* indium zinc oxide (amorphous, 1 In per 5 Zn), Zn atom (bonded to 4 O; 2.87 Å from the defect) at interstitial H (charge -1; as H on metal; nearest metals Zn at 1.6 Å, Zn at 1.6 Å, Zn at 2.6 Å, Zn at 2.7 Å and Zn at 2.9 Å): LAK on r2SCAN geometries (remark: such values missed their lab check; a learned potential made the glass; the structure isn't a minimum in HSE06; usually not the lowest form at this charge; includes a lasting rearrangement of the glass) nuclear quadrupole coupling constant C_Q of ⁶⁷Zn 11.9 MHz